First-principles data

an intermediate in the gas-phase ligand-exchange reaction Ga(C2H5)3 + Ga(CH3)3 → Ga(C2H5)2(CH3) + Ga(C2H5)(CH3)2 (singlet, containing both reactant and product bonds, off the reaction pathway) was studied in r²SCAN-D4//ωB97X-D3(BJ) (remark: not checked against measurements), where its enthalpy at 298 K relative to the separated reactants equals -32.9 kJ/mol.
an intermediate in the gas-phase ligand-exchange reaction GaH(C2H5)2 + BH3 → GaH2(C2H5) + BH2CH2CH3 (singlet state, old and new bonds both present) was studied in ωB97M-V//ωB97X-D3(BJ) (remark: not checked against measurements), where its enthalpy at 298 K relative to the separated reactants equals -113.0 kJ/mol.
the product complex of the gas-phase protolysis RhCp(CO)2 + CH3SH → Rh(CH3S)(CO)2 + CpH (singlet state) was studied in ωB97M-V//ωB97X-D3(BJ) (remark: not checked against measurements), where its enthalpy at 298 K relative to the separated reactants equals 18.2 kJ/mol.
the gas-phase adduct of Ta(CH3O)2Br3 with CH3OH preceding protonolysis to Ta(CH3O)3Br2 and HBr (singlet state) was studied in PBE0-D3(BJ)//ωB97X-D3(BJ) (remark: not checked against measurements), where its enthalpy at 298 K relative to the separated reactants equals -75.9 kJ/mol.
Within ωB97M-V//ωB97X-D3(BJ), the reactant complex of the gas-phase abstraction Ni(Me-amd)2 + OH → Ni(CH3NC(CH2)NCH3)(Me-amd) + H2O (doublet; Me-amd: N,N'-dimethylacetamidinate) (remark: not checked against measurements) is found to have an enthalpy at 298 K relative to the separated reactants of -151.7 kJ/mol.
Within PW6B95-D3(BJ)//ωB97X-D3(BJ), the product complex of the gas-phase protolysis Ni(acac)2 + HI → Ni(acac)I + Hacac (triplet; Hacac: acetylacetone (enol), acac: acetylacetonate) (remark: not checked against measurements; a ground state's spin is unsure) is found to have an enthalpy at 298 K relative to the separated reactants of -77.6 kJ/mol.
Within PBE0-D3(BJ)//ωB97X-D3(BJ), the reactant complex of the gas-phase protolysis TaBr4F + HF → TaBr3F2 + HBr (singlet) (remark: not checked against measurements) is found to have an enthalpy at 298 K relative to the separated reactants of -22.9 kJ/mol.
the exit-channel complex of the gas-phase WO2Cl2 + Ga(CH3)3 → WO2(CH3)Cl + Ga(CH3)2Cl ligand exchange (singlet state) was studied in r²SCAN-D4//ωB97X-D3(BJ) (remark: not checked against measurements), where its enthalpy at 298 K relative to the separated reactants equals -115.5 kJ/mol.
Within r²SCAN-D4//ωB97X-D3(BJ), the product complex of the gas-phase silylation Rh(Me-amd)(CO)2 + Si2H6 → Rh(SiH3)(CO)2 + SiH3N(C(CH3)(NCH3))(CH3) (singlet; Me-amd: N,N'-dimethylacetamidinate) (remark: not checked against measurements) is found to have an enthalpy at 298 K relative to the separated reactants of -83.8 kJ/mol.
Within PBE0-D3(BJ)//ωB97X-D3(BJ) (ωB97X-V for some structures), the exit-channel complex of the gas-phase WO(CH3)2F2 + Al(CH3)3 → WO(CH3)3F + Al(CH3)2F ligand exchange (singlet state) (remark: not checked against measurements) is found to have an enthalpy at 298 K relative to the separated reactants of -166.2 kJ/mol.
Within ωB97M-V//ωB97X-D3(BJ), the product complex of the gas-phase abstraction WH2Cp2 + O → WHCp2 + OH (triplet) (remark: not checked against measurements; strong spin-orbit coupling is left out) is found to have an enthalpy at 298 K relative to the separated reactants of -348.8 kJ/mol.
the product complex of the gas-phase ligand exchange Ti(N(CH3)2)2Cl2 + Al(CH3)3 → Ti(N(CH3)2)2(CH3)Cl + Al(CH3)2Cl (singlet state) was studied in r²SCAN-D4//ωB97X-D3(BJ) (remark: not checked against measurements), where its enthalpy at 298 K relative to the separated reactants equals -91.4 kJ/mol.